First-principles data

1. orthorhombic Pd2W in Immm, +2% biaxial strain in the (001) plane: DFT (r2SCAN) a 2.807 Å, b-axis lattice constant 4.018 Å, lattice parameter c 8.097 Å, crystallographic density Dx 14.42 g cm⁻³, mean nearest-neighbour distance 2.695 Å, shortest center-to-vertex distance in the Pd coordination polyhedron 2.691 Å
2. orthorhombic TiGeO4 in Cmmm, +1.5% uniaxial strain along [001]: DFT (r2SCAN) a 6.350 Å, b-axis lattice constant 6.402 Å, lattice parameter c 2.946 Å, crystallographic density Dx 5.117 g cm⁻³, mean nearest-neighbour distance 1.914 Å, shortest center-to-vertex distance in the O coordination polyhedron 1.905 Å
3. orthorhombic Al2GaN3 in Immm, at 4 GPa: DFT (r2SCAN) a 2.886 Å, b-axis lattice constant 4.082 Å, lattice parameter c 8.663 Å, crystallographic density Dx 5.393 g cm⁻³, mean nearest-neighbour distance 2.015 Å, shortest center-to-vertex distance in the Al coordination polyhedron 2.003 Å
4. BiSbSTeSe in Cm: r2SCAN+D3(BJ) a 20.02 Å, b-axis lattice constant 4.115 Å, lattice parameter c 7.172 Å, crystallographic density Dx 6.427 g cm⁻³, mean nearest-neighbour distance 2.802 Å, cell angle beta (conventional cell) 95.40 deg
5. tetragonal Mo5V3 in P4/mmm: DFT (r2SCAN) a 3.083 Å, lattice parameter c 12.32 Å, crystallographic density Dx 8.968 g cm⁻³, mean nearest-neighbour distance 2.664 Å, shortest center-to-vertex distance in the Mo coordination polyhedron 2.655 Å, d_max from Mo to its first coordination shell 2.683 Å
6. Fe2Ga3 in P-3m1: DFT (r2SCAN) a 4.159 Å, lattice parameter c 4.933 Å, crystallographic density Dx 7.212 g cm⁻³, mean nearest-neighbour distance 2.419 Å
7. Hf2ZrTiO8 in Cmm2, +1.2% biaxial strain in the (001) plane: DFT (r2SCAN) a 6.835 Å, b-axis lattice constant 6.857 Å, lattice parameter c 6.290 Å, crystallographic density Dx 7.030 g cm⁻³, mean nearest-neighbour distance 2.029 Å, shortest center-to-vertex distance in the Hf coordination polyhedron 2.075 Å
8. TlIn2H3F6 in C2/m: DFT (PBEsol) (remark: doubtful) a 7.288 Å, b-axis lattice constant 12.62 Å
9. trigonal Mo3S3Se2Te in P3m1: rVV10 a 3.328 Å, lattice parameter c 19.33 Å, crystallographic density Dx 5.995 g cm⁻³, mean nearest-neighbour distance 2.522 Å
10. β-gallium(II) sulfide: HSE06+D3 a 3.584 Å, lattice parameter c 15.81 Å, crystallographic density Dx 3.843 g cm⁻³, mean nearest-neighbour distance 2.327 Å, shortest center-to-vertex distance in the Ga coordination polyhedron 2.327 Å, d_max from Ga to its first coordination shell 2.455 Å [expt.: a = 3.59, c = 15.49 Å (hexagonal, layered), density = 3.86 g/cm³ (298 K)]
11. rhombohedral Zn3Hg2S5 in R3m, +1% uniaxial strain along [11-20]: hybrid DFT (HSE06) a 3.958 Å, lattice parameter c 49.02 Å, crystallographic density Dx 5.633 g cm⁻³, mean nearest-neighbour distance 2.389 Å, shortest center-to-vertex distance in the S coordination polyhedron 2.336 Å, d_max from S to its first coordination shell 2.528 Å
12. monoclinic bismuth telluride in C2/m: r2SCAN+D3(BJ) a 7.579 Å, b-axis lattice constant 4.374 Å, lattice parameter c 10.75 Å, crystallographic density Dx 7.463 g cm⁻³, mean nearest-neighbour distance 3.094 Å, mean separation ⟨d⟩ between bismuth and its 6 closest neighbors 3.153 Å [expt.: Bi2Te3 (tellurobismuthite, R-3m): density = 7.65 g/cm³]